Q: What does r2SCAN give for indium oxide (In₂O₃) in C2/m ((001) plane strained biaxially by -1.5%)?
A: The E_strain is 5.421 meV per atom and the mean biaxial stress (tension positive) is -4.533 GPa.

Task: estimate the r2SCAN result for cobalt tungsten silicide (Co₂WSi₃) in P4̄m2 ((001) plane strained biaxially by -0.8%).
Answer: E_strain 2.132 meV per atom and mean biaxial stress (tension positive) -3.176 GPa

Q: What does PBEsol give for silver mercury gallium telluride (AgHg₂GaTe₄) in I4̄2m ((001) plane strained biaxially by -0.75%)?
A: The E_strain is 0.505 meV per atom and the mean biaxial stress (tension positive) is -0.330 GPa.

Q: What does SevenNet-0 (machine-learned potential) give for HfFe2Al in Fm-3m (+2% uniaxial strain along [110], other dimensions held)?
A: The E_strain is 3.858 meV per atom and the axial stress under uniaxial loading (tensile positive) is 4.295 GPa.

Q: What does GFN1-xTB (tight binding) give for intermetallic AgCu₈ in P3̄1m (-0.5% uniaxial strain parallel to [11̄00])?
A: The E_strain is 0.076 meV per atom and the axial stress under uniaxial loading (tensile positive) is -0.383 GPa.

Task: estimate the SG4 result for wurtzite ZnPo ((0001) plane strained biaxially by +1%).
Answer: E_strain 1.378 meV per atom and mean biaxial stress (tension positive) 0.789 GPa

Q: What does r2SCAN give for ScZn3AlO6 in R3m (-2.25% biaxial strain in the (11-20) plane)?
A: The E_strain is 9.756 meV per atom and the mean biaxial stress (tension positive) is -5.959 GPa.

Q: What does PET-OMAD-S (machine-learned potential) give for zirconium tantalum germanide (Zr₅TaGe₄) in P4/m ((001) plane strained biaxially by -1%)?
A: The E_strain is 2.641 meV per atom and the mean biaxial stress (tension positive) is -2.353 GPa.

Q: What does Stillinger-Weber (force field) give for Zn₄TeSSe₂ in Cm (+2.4% uniaxial strain parallel to [010])?
A: The E_strain is 4.380 meV per atom and the axial stress under uniaxial loading (tensile positive) is 2.464 GPa.

Task: estimate the PET-OMat-S (machine-learned potential) result for intermetallic IrCu₂Ni in I4/mmm (-2.4% biaxial (100) strain at constant perpendicular cell length).
Answer: E_strain 19.10 meV per atom and mean biaxial stress (tension positive) -11.16 GPa

Q: What does MACE-MPA-0 (machine-learned potential) give for magnesium iridium oxide (Mg₃IrO₆) in R3̄ ((0001) plane strained biaxially by -1%)?
A: The E_strain is 1.399 meV per atom and the mean biaxial stress (tension positive) is -2.009 GPa.

Q: What does r²SCAN+rVV10 give for In₂B₄PSb₅ in P3m1 ((0001) plane strained biaxially by +0.75%) (remark: doubtful)?
A: The E_strain is 1.213 meV per atom.